DFT results

Task: estimate the DD-RSH-CAM result for Nb substituting for Cu in CuBC4N4 (P-43m) (1 in 4).
Answer: theoretical widest gap in the density of states around EF 3.490 eV and theoretical HOMO-LUMO gap 2.987 eV

Task: estimate the PET-OMAD-S (machine-learned potential) result for I5Li2Rb3 (Immm).
Answer: E_f -1.49 eV atom⁻¹

Task: estimate the CHGNet 0.3.0 (machine-learned potential) result for BrCa2ClFe2O4 (Cm).
Answer: incompressibility 49 GPa

Q: What does r2SCAN meta-GGA give for Lu_La in FeLaP2Ru (I-4m2) (1 in 5)?
A: The ΔE_sub is 0.93 eV.

Q: What does r2SCAN+rVV10 give for the (11-20) facet of Br3CsNi (P6_3/mmc) (11.1 Å film)?
A: The maximum local spin moment is 1.558 Bohr magnetons.

Task: estimate the DFT (PBEsol) result for Pd_Mg^0 (site 4 of 4) in Mg3Pd (P6_3cm) (24-atom cell, Pd-rich).
Answer: formation enthalpy -1.04 eV

Q: What does r2SCAN meta-GGA give for Vac_Se^0 (site 1 of 3) in Ag2MnSbSe4 (Pmn2_1) (32-atom cell, from the pure elements)?
A: The formation enthalpy is 0.63 eV.

Task: estimate the PET-OMAD-S (machine-learned potential) result for Se5TeZn6 (P31m) (remark: without LO-TO splitting).
Answer: maximum zone-center phonon frequency (no LO-TO splitting) 224 cm⁻¹

Q: What does r2SCAN+SOC give for L12-ordered Au3Cu?
A: The electronic DOS in a window of about ±0.4 eV centered on the Fermi energy is 0.290 states/eV per atom.

Q: What does HSE06 hybrid DFT give for Li_Ag in AgCaGaMg (F-43m) (1 in 8)?
A: The ΔE_sub is 0.02 eV.

Q: What does DFT (PBEsol) give for the (010) facet of CdMg2Se3 (Cc) (12.7 Å film)?
A: The theoretical minimum direct band gap is 2.111 eV.

Q: What does BEEF-vdW give for the (100) facet of BaNi2SbSn (P4/nmm) (9.0 Å film)?
A: The WF is 3.86 eV.

Task: estimate the AM05 result for Vac_Ta^0 in Co9MoTa2 (P-3m1) (36-atom cell, from the pure elements) (remark: doubtful: it includes the strain energy of another functional's geometry).
Answer: formation enthalpy 4.71 eV

Q: What does r2SCAN0 give for C16Ca7Mg (Fmmm) (remark: doubtful: it includes the strain energy of another functional's geometry)?
A: The alloy formation enthalpy from the P42/mnm parent compounds MgC2 and CaC2 is 7.345 meV/atom.

Q: What does r2SCAN+D3(BJ) give for a sheet of HfPtSe2Te2 (Cm) (3 layers) (remark: doubtful)?
A: The E_vac − E_CBM is 4.97 eV.

Q: What does HSE06 hybrid DFT give for Cd_Al (site 3 of 3) in Ag4Al5Ca2 (Fmmm) (1 in 15)?
A: The electronic DOS in a window of about ±0.4 eV centered on the Fermi energy is 0.267 states/eV per atom.

Q: What does DFT (PBEsol) give for the (010) facet of La2LiO6Re (P2_1/c) (11.3 Å film)?
A: The theoretical Eg is 0.00 eV.

Task: estimate the r2SCAN meta-GGA result for Pd15SiAl16 (Fm-3m).
Answer: electronic DOS in a window of about ±0.4 eV centered on the Fermi energy 0.278 states/eV per atom

Task: estimate the DFT (PBEsol) result for a slab model of the (010) surface of BiIn (about 8 Å thick (on the ordered crystal's own axes), with Al for the outermost In) (remark: doubtful).
Answer: electronic DOS in a window of about ±0.2 eV centered on the Fermi energy 0.620 states/eV per atom

Q: What does r2SCAN meta-GGA give for Mg2Rh (I4/mmm)?
A: The lattice parameter a is 3.177 Å, the c lattice constant is 10.01 Å, the crystal density is 4.984 g/cc, the nearest-neighbor distance averaged over all atoms is 2.666 Å and the minimum interatomic distance is 2.666 Å.

Task: estimate the r2SCAN meta-GGA result for Ba2CaGe6Ni3Sn3 (Fmm2).
Answer: electronic DOS in a window of about ±0.4 eV centered on the Fermi energy 0.389 states/eV per atom and alloy formation enthalpy from the I4mm parent compounds BaNiSnGe2 and CaNiSnGe2 6.022 meV/atom

Q: What does DFT (PBEsol) give for AlC3Nb2Zr (Cm)?
A: The incompressibility is 195 GPa.

Task: estimate the r2SCAN meta-GGA result for the (010) facet of Al4CoCu2 (Cm) (6.9 Å film).
Answer: WF 4.20 eV

Q: What does r2SCAN meta-GGA give for a neutral Sb-on-Ni antisite (site 2 of 3) in Ca2Ni4InSb3 (P-4m2) (30-atom cell, from the pure elements)?
A: The formation enthalpy is 1.95 eV.

Q: What does PET-OMAD-S (machine-learned potential) give for Ag2LaLiP2 (P-3m1)?
A: The E_f is -0.75 eV atom⁻¹.

Q: What does r2SCAN meta-GGA give for Ag2AlGaCl2Br6 (P1)?
A: The alloy formation enthalpy from the P1 parent compounds AgGaClBr3 and AgAlClBr3 is 0.056 meV/atom.

Q: What does r2SCAN meta-GGA give for Sb substituting for Fe in FeSi (Pm-3m) (1 in 16)?
A: The ΔE_sub is 8.16 eV.

Task: estimate the MACE-MPA-0 (machine-learned potential) result for Sn substituting for Co in Co8PdS8 (I4/mmm) (1 in 16).
Answer: ΔE_sub 2.23 eV

Q: What does r2SCAN meta-GGA give for the (001) facet of MgPd2 (Pnma) (8.1 Å film)?
A: The WF is 4.04 eV.

Q: What does r2SCAN+SOC give for Si_Sb (site 2 of 3) in Sb5SeY6 (C2/m) (1 in 15) (remark: doubtful: it includes the strain energy of another functional's geometry)?
A: The ΔE_sub is 1.11 eV.

Q: What does HSE06 hybrid DFT give for the (110) facet of O4SnZr (C2/c) (9.2 Å film)?
A: The valence band maximum below the vacuum level is 7.05 eV.

Q: What does PET-MAD-S 1.6+D3(BJ) (machine-learned potential) give for KTlSe3 (Cmc21) (remark: without LO-TO splitting)?
A: The maximum zone-center phonon frequency (no LO-TO splitting) is 247 cm⁻¹.